DFT results

| Formula | Case | Theory | Remark | Result |
|---|---|---|---|---|
| tetragonal (P42/nmc) HfO2:V,N with V at a cation-site fraction of 6.25% and N at an anion-site fraction of 3.12% | no applied stress, one SQS realization with cell contents Hf30V2O62N2 | r2SCAN+rVV10 | - | effective coordination number of V 4.0; mean bond length of V 1.783 Å; effective coordination number of Hf 6.5; mean bond length of Hf 2.126 Å; effective coordination number of O 3.1; mean bond length of O 2.103 Å |
| Si(100)-(2×1), with one H on each dimer atom, then modified (added HCl: 3.4 per nm²) | recoil ejection of SiCl3 from the surface, kick along the outward normal to the group SiCl3 as a whole, which has 1 Si-Si bond to the surface and whose Si lies 1.19 Å below the highest atom, 1.18 nm² cell at 0 K, one trajectory after a recoil of 4.373 eV | r2SCAN molecular dynamics | - | greatest force pulling the SiCl3 back 2.13 eV/Å; rise of the SiCl3 at the greatest force 1.41 Å; angle of its flight from the normal (as the SiCl3 comes clear) 11 degrees; kinetic energy of its lateral motion (as the SiCl3 comes clear) 0.01 eV; kinetic energy of its rotation and vibration (as the SiCl3 comes clear) 0.06 eV; kinetic energy of the slab (as the SiCl3 comes clear) 0.91 eV |
| hydroxylated α-Al2O3(0001) slab bearing 15.3 bridging OH per square nanometer of surface | loss peak (mostly the O-H stretch of OH bonded to two Al; the higher in wavenumber of 2 such) in the infrared difference spectrum (after less before, reacting groups only, field normal to the surface, 20 cm-1 line width) of the step O-H* + MoCl5 → O-MoCl4* + HCl, 1.4 nm² surface cell | r2SCAN+rVV10 | not checked against measurements; the product may have lower forms | infrared intensity lost (per cell, as that of one line of the same height) 36 km/mol |
| the reaction B2* → 2 B* on Si-terminated tetragonal WSi2(112) | - | r2SCAN+rVV10//rev-vdW-DF2 | not checked against measurements; an adsorbed atom has sunk below the surface | reaction energy (each species adsorbed separately) 0.39 eV |
| product complex for the gas-phase ligand-exchange reaction InCl3 + Al(C2H5)3 → In(C2H5)Cl2 + Al(C2H5)2Cl | multiplicity = 1 | PBE0-D3(BJ)//ωB97X-D3(BJ) | not checked against measurements | enthalpy at 298 K relative to the separated reactants -209.7 kJ/mol |
| nitrogen at the coincidence-lattice interface of rhodium (111) with the oxygen-terminated (0001) face of α-quartz SiO2 | solute coverage 1 atom per 0.81 nm², 13:4 coincidence cell, 13.9° rotation, SiO2 strained -1.5% and -1.5% | RPBE | not checked against measurements; an idealized interface, with no sites tried inside the SiO2 | segregation energy from an interstitial site in bulk Rh (negative if bound) (most stable site) -0.92 eV |
| amorphous InGaZnO4 | O atom (bonded to 2 In and 2 Zn; 3.31 Å from the defect) at an O vacancy holding two H (charge +2; as one H on metal and a hydroxyl; the missing O was bonded to 1 In, 1 Ga and 1 Zn; nearest metals Ga at 1.8 Å, In at 2.4 Å, Zn at 2.5 Å, Zn at 3.0 Å and Ga at 3.6 Å) | r2SCAN | not checked against measurements; a learned potential made the glass; without the cell's charged background, about 0.2 eV higher per unit of positive charge; with the core hole its sign may differ | initial-state O 1s binding-energy shift (relative to its element's mean in the defect-free film) 0.49 eV; initial-state O 1s binding-energy shift (relative to the same atom without the defect) 0.05 eV |
| reaction Ru(C2H5)Cp(CO)2(g) + 7 HCOOH(g) → Ru(s) + 16 CO(g) + 12 H2(g) | - | RPBE//rev-vdW-DF2 | this method missed its lab check, putting depositions too far uphill | electronic reaction energy 16.44 eV; reaction free energy with each gas at 1 bar (200 °C) 0.05 eV; reaction free energy with each gas at 1 bar (300 °C) -2.71 eV; reaction free energy with each gas at 1 bar (400 °C) -5.47 eV |
| wurtzite GaN | As dopant on a Ga site, total magnetic moment 1 μB for q = +1 and 0 μB for q = 0 | r2SCAN | one charge is never the lowest (negative U); such energies were too low in their lab check | vertical photoionization energy (electron release from charge 0) 1.68 eV; vertical emission energy if radiative (hole capture at charge 0) 0.69 eV |
| hexagonal La2O3 | Zn dopant on a La site, charge -1, atom: O with 1 Zn at 2.14 Å and 4 La at 2.32 to 3.22 Å, 2.1 Å from the defect | HSE06 ΔSCF on r2SCAN geometries | such values missed their lab check | core-level O 1s binding-energy shift (relative to the same site in the perfect crystal) 0.00 eV; core-level O 1s binding-energy shift (relative to the mean over O's sites in the perfect crystal) 0.14 eV |
| amorphous SiO2 surface with Si-CH3 species at an areal density of 4.1 nm⁻² | C atom (bonded to 3 H and C; one of 3 alike) of intact adsorbed AlEt3, surface coverage 0.69 nm⁻² | HSE06 ΔSCF on r2SCAN+rVV10 geometries | not checked against measurements; one small patch, and a learned potential made the glass; at best metastable, as a reacted form is lower | core-level C 1s binding-energy shift (relative to C bonded to 3 H and C in gaseous AlEt3) -1.53 eV |
| the gas-phase dissociation SiHMe2Cl → SiHMeCl + CH3 | - | r2SCAN-D4//ωB97X-D3(BJ) | not checked against measurements | bond dissociation energy at 0 K 3.61 eV |
| splitting of Ti(HF)(NH)F3* into Ti(NH)F3* + HF* on the mixed nitrogen/titanium-terminated TiN(100) surface | - | r2SCAN+rVV10//rev-vdW-DF2 | the same calculation in rev-vdW-DF2 missed its lab check; freeing the products takes more than this barrier; a reactant or product has no intact minimum | activation barrier from the adsorbed reactant 0.33 eV |
| gas-phase reaction SnCl4 + H2S → SnCl3(SH) + HCl | - | ωB97M(2)//PBE0-D3(BJ) | not checked against measurements | reaction enthalpy at 298 K 16.8 kJ/mol |
| clean Cu(111) vs. amorphous Al2O3 with 7.2 OH/nm² | initial uptake of tetrakis(tert-butoxo)hafnium with no inhibitor, p_precursor = 10 Pa | transition-state theory on rev-vdW-DF2//r2SCAN+rVV10 (no better than guessing on published processes) | this method missed its lab check on sticking probabilities; first steps on ideal surfaces, not a film's selectivity; one patch of a glass that a learned potential made; the slab has a lower form; this approach missed its lab check on selectivity; uptake on Al2O3 is rough | log10 of the uptake rate on Cu(111) over that on Al2O3 (150 °C) -5.1 |
| gas-phase dissociation InCl(OEt)⁺ → In(OEt) + Cl⁺ | - | ωB97M-V//ωB97X-D3(BJ) | not checked against measurements; the ion is at best metastable | dissociation energy at 0 K 7.50 eV |